First-principles data

Task: estimate the PBEsol ΔSCF on r2SCAN+rVV10 geometries result for a C atom (bonded to 3 H and O) of intact adsorbed MeOH on a-HfO<sub>2</sub> with OH coverage of 6.7 nm⁻² (areal coverage of 0.84 per square nanometer) (remark: not checked against measurements; one small patch, and a learned potential made the glass).
Answer: C 1s BE shift referenced to C with 3 H and one O as bonded neighbours in methanol vapour -1.36 eV

Q: What does r2SCAN ΔSCF on r2SCAN+rVV10 geometries give for a C atom (in C8H24N4Ta; bonded to 3 H and N; one of 8 alike) of the adsorbed product of the step O-H* + Ta(NMe2)5 → O-Ta(NMe2)4* + HNMe2 on SiO<sub>2</sub>(101) (α-cristobalite, single SiOH: 4.9 nm⁻²) (areal coverage of 0.61 per square nanometer) (remark: not checked against measurements; the product may have lower forms)?
A: The core-level C 1s binding-energy shift (relative to C bonded to 3 H and N in gaseous Ta(NMe2)5) is 0.46 eV, the initial-state part of the C 1s shift (relative to C bonded to 3 H and N in gaseous Ta(NMe2)5) is 0.89 eV and the final-state (screening) part of the C 1s shift (relative to C bonded to 3 H and N in gaseous Ta(NMe2)5) is -0.43 eV.

Task: estimate the PBEsol ΔSCF on r2SCAN+rVV10 geometries result for a C atom (in C2H4; bonded to 2 H and C, and to 2 Mo of the surface) of the adsorbed product of the step Et* → CH2=CH2* + H* (earlier: Et is adsorbed alone) on Mo(110) (clean surface) (areal coverage of 0.89 per square nanometer) (remark: not checked against measurements; the product may have lower forms).
Answer: C 1s core-level shift (CLS) referenced to C with 3 H and one C as neighbors in the free C<sub>2</sub>H<sub>6</sub> molecule, with the surface's pre-adsorption work function added -1.90 eV

Q: What does HSE06 ΔSCF on r2SCAN+rVV10 geometries give for a C atom (bonded to 2 H and 2 C; one of 2 alike) of intact adsorbed trimethyl(pyrrolidino)silane on a-Al<sub>2</sub>O<sub>3</sub> with OH coverage of 7.2 nm⁻² (areal coverage of 0.90 per square nanometer) (remark: not checked against measurements; one small patch, and a learned potential made the glass; the surface is metastable, as it has a lower form; a bond of the surface opens)?
A: The core-level C 1s binding-energy shift (relative to C bonded to 2 H and 2 C in gaseous SiMe3(NC4H8)) is 0.25 eV.

Task: estimate the r2SCAN ΔSCF on r2SCAN+rVV10 geometries result for a C atom (bonded to 2 H and C, and to Ru of the surface; one of 2 alike) of intact adsorbed C2H4 on Ru(0001)-(2×2) with 0.25 ML of O in hcp sites (areal coverage of 0.99 per square nanometer) (remark: not checked against measurements).
Answer: C 1s core-level shift (CLS) referenced to C with 2 H and one C as neighbors in the free C<sub>2</sub>H<sub>4</sub> molecule, with the surface's pre-adsorption work function added -2.13 eV, initial-state part of the C 1s XPS chemical shift relative to carbon with 2 H and one C as bonded neighbors in C<sub>2</sub>H<sub>4</sub> vapor (work function of the surface before adsorption added) 1.33 eV and final-state term of the C 1s CLS (ref. C bound to 2 H and C in C<sub>2</sub>H<sub>4</sub> gas, adsorbate-free surface WF added) -3.46 eV

Task: estimate the PBEsol ΔSCF on r2SCAN+rVV10 geometries result for a C atom (in C3H9Si; bonded to 3 H and Si; one of 3 alike) of the adsorbed product of the step O-H* + SiMe3(NMe2) → O-SiMe3* + HNMe2 on Si(111), with one OH on each top Si atom (coverage 0.87 per nm²) (remark: not checked against measurements; an idealized termination; the product may have lower forms).
Answer: E<sub>B</sub>(C 1s) − E<sub>B</sub>(C 1s of C bonded to 3 H and one Si in SiMe3(NMe2) gas) -1.21 eV

Task: estimate the PBEsol ΔSCF on r2SCAN+rVV10 geometries result for a C atom (in CF2; bonded to 2 F, and to Ni of the surface) of reacted CF3 (split into CF2 (on Ni) and F (on Al)) on bare (110) face of NiAl (areal coverage of 1.08 per square nanometer) (remark: not checked against measurements; other products may be lower).
Answer: work-function-corrected C 1s binding energy shift vs. C with 4 bonded H neighbours in CH<sub>4</sub> vapour (Φ of the adsorbate-free surface added) 1.33 eV